We ran r2SCAN meta-GGA on the hexagonal Ag1 Bi1 Sr1(11-20) surface in #186 (7.3 Å thin film) and found that its electron affinity is 3.62 eV.

We ran r2SCAN meta-GGA on VNi3 in P63/mmc and found that its energy of formation is -0.20 eV/atom.

When the monoclinic Ge1 O8 Sr1 V2(1 0 0) surface in #12 (12.6 Å thin film) is calculated with DFT (PBEsol), the surface energy is 1.75 J/m2.

When a Na atom occupying a Si lattice site in β-molybdenum disilicide (1 out of 18) is calculated with TM (remark: doubtful: it includes the strain energy of another functional's geometry), the substitution energy is 3.34 eV.

We ran DFT-LDA on the tetragonal Pt5 Zn4 Zr1(1 1 0) surface in #123 (4.1 Å thin film) (remark: doubtful: it includes the strain energy of another functional's geometry) and found that its surface energy is 2.20 J/m2.

We ran DFT-LDA on the orthorhombic S1 Sc3 Se2(1 0 0) surface in #71 (7.5 Å thin film) and found that its calculated band gap is 0.00 eV.

We ran r2SCAN meta-GGA on Sn substituting for Ga in rock-salt GaTe in Fm-3m (1 in 27) and found that its lattice constant a is 5.887 Å, its mean distance from the doped site to its 6 nearest neighbours is 3.039 Å and its change in volume per atom is 1.000 %.

We ran r2SCAN meta-GGA on the tetragonal Fe1 Hf4(1 0 0) surface in #87 (11.5 Å thin film) and found that its work function is 3.65 eV.